Computed values

## C in place of O with additional H near the interface of amorphous SiO2 atop amorphous InGaZnO4 in model 2, 3.4 angstroms inside the InGaZnO4 (amorphous) from interface 2
TASK results
remark: one site in one model; shallow levels aren't counted; the passivant doesn't stay bonded at the defect; includes a wider rearrangement of the stack
stable charge state at the VBM of amorphous InGaZnO4: 7 e
stable defect charge for the Fermi level at the bottom of the conduction band of amorphous InGaZnO4: -1 e